C3H6KNO5 (space group P21/c) by hybrid DFT (HSE06) => calculated band gap 6.19 eV
MgCuKSe2 (space group P2/c, #13) by r²SCAN+rVV10 => electron mass (at 10° from the normal to the bc plane) 0.41 m_e, electron mass (at 10° from c) 0.59 m_e, electron mass (along b) 0.77 m_e